DFT results

Crystal; Symmetry; System; Method; Remark; Result
orthorhombic Ba4Ru3O10; Cmce; Bi_Ru center (site 1 of 2), sublattice concentration 1/6; HSE06; doubtful: it includes the strain energy of another functional's geometry; substitution energy 1.82 eV
Na4TlI5; Immm; (010) surface, 13.2 Å film; WC; -; calculated band gap 3.52 eV